Calculations on a Ga atom (bonded to 4 O; 2.12 Å from the defect) at an O vacancy with one H 4.0 Å away (charge -1; as H on metal; the missing O was bonded to 1 Ga and 2 Zn; the metals nearest to the vacant site are Zn at 1.4 Å, Zn at 1.7 Å, Ga at 2.1 Å, Ga at 3.1 Å and Zn at 3.2 Å) in amorphous Ga-Zn oxide (Ga:Zn = 1:2) with r²SCAN (remark: such values missed their lab check; a learned potential made the glass; metals trap two of the electrons, and in HSE06 such forms are almost never as stable as charge +1) yield a ⁷¹Ga quadrupole coupling constant (C_Q) of 35.7 MHz and a η (EFG) of 0.43.
With r2SCAN with semicore states, we obtain for a Ga atom (bonded to 5 O at 1.87 to 2.03 Å) (the lower in coupling of 2 such) in amorphous form of Ga2O3 (quenched, defect-free, sample ID 7) (remark: such values missed their lab check; a learned potential made the glass) a ⁷¹Ga quadrupole coupling constant (C_Q) of -15.9 MHz.
Calculations on a Ga atom (bonded to 4 O; 2.32 Å from the defect) at an O vacancy holding two H (charge 0; as two H on metals; the missing O was bonded to 2 In and 2 Zn; nearest metals In at 2.0 Å, Zn at 2.0 Å, Zn at 2.2 Å, In at 2.7 Å and Ga at 3.3 Å) in InGaZnO4 (amorphous, quench rate = 3 K/ps) with LAK on r2SCAN geometries (remark: such values missed their lab check; a learned potential made the glass) yield a ⁷¹Ga quadrupole coupling constant (C_Q) of -13.9 MHz.
With LAK on r2SCAN geometries, we obtain for a Ga atom (bonded to 5 O; 3.80 Å from the defect) at interstitial H (charge +1; as a hydroxyl; nearest metals Ga at 2.4 Å, Ga at 2.4 Å, Ga at 2.8 Å, Ga at 3.0 Å and Ga at 3.1 Å) in amorphous Ga-Zn oxide (Ga:Zn = 5:1) (remark: such values missed their lab check; a learned potential made the glass) a ⁷¹Ga quadrupole coupling constant (C_Q) of -15.8 MHz.
Calculations on a Ga atom (bonded to 4 O at 1.83 to 1.86 Å) (the 3rd highest in coupling of 3 such) in amorphous In-Ga-Zn-O (In:Ga:Zn = 2:3:1) (quenched, defect-free, sample ID 7) with r2SCAN with semicore states (remark: such values missed their lab check; a learned potential made the glass) yield a ⁷¹Ga quadrupole coupling constant (C_Q) of -8.3 MHz.
With r²SCAN, we obtain for a Ga atom (bonded to 4 O; to 5 O without the defect; 2.58 Å from the defect) at an O vacancy (charge +2; the missing O was bonded to 1 In and 2 Ga; nearest metals In at 2.4 Å, Ga at 2.5 Å, Ga at 2.6 Å, Ga at 2.8 Å and Ga at 3.2 Å) in amorphous In-Ga oxide (In:Ga = 1:2) (remark: such values missed their lab check; a learned potential made the glass; includes a lasting rearrangement of the glass; the sign means little, as η is near 1) a ⁷¹Ga quadrupole coupling constant (C_Q) of -25.1 MHz and a η (EFG) of 0.94.
Calculations on a Ga atom (bonded to 4 O; 3.65 Å from the defect) at an O vacancy holding two H (charge +2; as one H on metal and a hydroxyl; the missing O was bonded to 3 Ga; nearest metals Ga at 1.9 Å, Ga at 2.2 Å, Ga at 2.3 Å, In at 3.5 Å and Ga at 3.7 Å) in amorphous In-Ga oxide (In:Ga = 1:5) with r²SCAN (remark: such values missed their lab check; a learned potential made the glass) yield a ⁷¹Ga quadrupole coupling constant (C_Q) of 24.8 MHz and a η (EFG) of 0.75.
Calculations on a Ga atom (bonded to 4 O at 1.83 to 1.96 Å) in Ga-Zn-O in the amorphous phase (Ga:Zn at. ratio 1:1) (quenched, defect-free, sample ID 5) with LAK on r2SCAN geometries (remark: such values missed their lab check; a learned potential made the glass) yield a ⁷¹Ga quadrupole coupling constant (C_Q) of -21.2 MHz.
With LAK on r2SCAN geometries, we obtain for a Ga atom (bonded to 4 O; 3.98 Å from the defect) (the lower in coupling of 2 such) at an O vacancy (charge 0; the missing O was bonded to 1 In and 2 Ga; nearest metals Ga at 1.5 Å, Ga at 1.7 Å, In at 2.3 Å, In at 3.5 Å and In at 3.6 Å) in In-Ga-O in the amorphous phase (In:Ga at. ratio 1:1) (remark: such values missed their lab check; a learned potential made the glass) a ⁷¹Ga quadrupole coupling constant (C_Q) of -25.2 MHz.
With r2SCAN with semicore states, we obtain for a Ga atom (bonded to 4 O at 1.79 to 1.88 Å) in amorphous In-Ga-Zn-O (In:Ga:Zn = 2:1:3) (quenched, defect-free, sample ID 4) (remark: such values missed their lab check; a learned potential made the glass) a ⁷¹Ga quadrupole coupling constant (C_Q) of -14.3 MHz.
With LAK on r2SCAN geometries, we obtain for a Ga atom (bonded to 4 O; to 5 O without the defect; 2.89 Å from the defect) at interstitial H (charge -1; as a hydroxyl; nearest metals In at 2.8 Å, In at 2.9 Å, Ga at 2.9 Å, In at 3.0 Å and In at 3.1 Å) in amorphous In-Ga oxide (In:Ga = 2:1) (remark: such values missed their lab check; a learned potential made the glass; metals trap two of the electrons, and in HSE06 such forms are almost never as stable as charge +1; includes a lasting rearrangement of the glass; the sign means little, as η is near 1) a ⁷¹Ga quadrupole coupling constant (C_Q) of -11.0 MHz.
Calculations on a Ga atom (bonded to 5 O at 1.86 to 2.04 Å) in amorphous In-Ga-Zn oxide (In:Ga:Zn = 3:2:1) (defect-free, quenched sample 7) with r2SCAN with semicore states (remark: such values missed their lab check; a learned potential made the glass) yield a ⁷¹Ga quadrupole coupling constant (C_Q) of 12.7 MHz.
Calculations on a Ga atom (with a share of the trapped electrons; neighbours O at 1.87, 1.89 and 2.01 Å; nearest metal Zn at 2.66 Å; 1.46 Å from the defect) at an O vacancy with one H 2.3 Å away (charge -1; as H on metal; the missing O was bonded to 1 Ga and 3 Zn; the metals nearest to the vacant site are Ga at 1.5 Å, Zn at 1.7 Å, Zn at 1.7 Å, Zn at 2.6 Å and In at 3.4 Å) in amorphous In-Ga-Zn-O (In:Ga:Zn = 1:3:6) with HSE06 on r2SCAN geometries (remark: such values missed their lab check; a learned potential made the glass; metals trap two of the electrons, and in HSE06 such forms are almost never as stable as charge +1) yield a ⁷¹Ga quadrupole coupling constant (C_Q) of -21.5 MHz and a η (EFG) of 0.69.
With LAK on r2SCAN geometries, we obtain for a Ga atom (bonded to 5 O at 1.86 to 2.07 Å) in amorphous In-Ga-Zn oxide (In:Ga:Zn = 1:4:1) (defect-free, quenched sample 7) (remark: such values missed their lab check; a learned potential made the glass) a ⁷¹Ga quadrupole coupling constant (C_Q) of -14.4 MHz.
Calculations on a Ga atom (neighbours O at 1.82, 1.83 and 1.84 Å; H at 1.59 Å; nearest metal In at 2.84 Å; 1.59 Å from the defect) at an O vacancy holding one H (charge +1; as H on metal; the missing O was bonded to 2 In, 1 Ga and 1 Zn; nearest metals Ga at 1.8 Å, Zn at 2.3 Å, In at 2.6 Å, In at 2.9 Å and In at 3.1 Å) in amorphous In-Ga-Zn oxide (In:Ga:Zn = 3:1:1) with r²SCAN (remark: such values missed their lab check; a learned potential made the glass) yield a ⁷¹Ga quadrupole coupling constant (C_Q) of 16.5 MHz and a η (EFG) of 0.35.
Calculations on a Ga atom (with a share of the trapped electrons; neighbours O at 1.88, 1.88, 2.08 and 2.14 Å; nearest metal In at 2.71 Å; 1.79 Å from the defect) at an O vacancy with one H 2.3 Å away (charge -1; as H on metal; the missing O was bonded to 3 In and 1 Ga; the metals nearest to the vacant site are Ga at 1.8 Å, In at 2.1 Å, In at 2.3 Å, In at 2.7 Å and Zn at 3.0 Å) in amorphous In-Ga-Zn-O (In:Ga:Zn = 3:1:2) with LAK on r2SCAN geometries (remark: such values missed their lab check; a learned potential made the glass; the structure isn't a minimum in HSE06; it may ionize in a larger cell; metals trap two of the electrons, and in HSE06 such forms are almost never as stable as charge +1; the sign means little, as η is near 1) yield a ⁷¹Ga quadrupole coupling constant (C_Q) of -20.1 MHz and a η (EFG) of 0.90.
With LAK on r2SCAN geometries, we obtain for a Ga atom (bonded to 5 O; 3.85 Å from the defect) at interstitial H (charge -1; as H on metal; nearest metals Zn at 1.6 Å, Zn at 1.7 Å, Zn at 2.5 Å, Zn at 3.0 Å and Ga at 3.0 Å) in Ga-Zn-O in the amorphous phase (Ga:Zn at. ratio 1:5) (remark: such values missed their lab check; a learned potential made the glass; usually not the lowest form at this charge; includes a lasting rearrangement of the glass; the sign means little, as η is near 1) a ⁷¹Ga quadrupole coupling constant (C_Q) of 21.7 MHz.
With r²SCAN, we obtain for a Ga atom (bonded to 4 O; 3.79 Å from the defect) at an O vacancy with one H 2.2 Å away (charge -1; as H on metal; the missing O was bonded to 2 Ga and 1 Zn; the metals nearest to the vacant site are Ga at 1.2 Å, Zn at 1.9 Å, Ga at 2.4 Å, Ga at 2.7 Å and Zn at 3.1 Å) in Ga-Zn-O in the amorphous phase (Ga:Zn at. ratio 2:1) (remark: such values missed their lab check; a learned potential made the glass; metals trap two of the electrons) a ⁷¹Ga quadrupole coupling constant (C_Q) of 19.6 MHz and a η (EFG) of 0.49.
Calculations on a Ga atom (neighbours O at 1.82, 1.86 and 1.87 Å; H at 1.55 Å; nearest metal Ga at 3.03 Å; 1.55 Å from the defect) at an O vacancy holding two H (charge 0; as two H on metals; the missing O was bonded to 2 In and 2 Ga; nearest metals Ga at 1.8 Å, In at 2.3 Å, Ga at 2.5 Å, In at 2.6 Å and Ga at 3.5 Å) in In-Ga-O in the amorphous phase (In:Ga at. ratio 3:1) with LAK on r2SCAN geometries (remark: such values missed their lab check; a learned potential made the glass; the sign means little, as η is near 1) yield a ⁷¹Ga quadrupole coupling constant (C_Q) of 19.9 MHz and a η (EFG) of 0.93.
Calculations on a Ga atom (bonded to 4 O; 3.38 Å from the defect) at an O vacancy holding one H (charge -1; as H on metal; the missing O was bonded to 2 Ga and 1 Zn; nearest metals Ga at 1.5 Å, Ga at 1.7 Å, Zn at 2.1 Å, Zn at 3.2 Å and Zn at 3.4 Å) in amorphous In-Ga-Zn-O (In:Ga:Zn = 1:1:2) with HSE06 on r2SCAN geometries (remark: such values missed their lab check; a learned potential made the glass; metals trap two of the electrons, and in HSE06 such forms are almost never as stable as charge +1) yield a ⁷¹Ga quadrupole coupling constant (C_Q) of 7.5 MHz.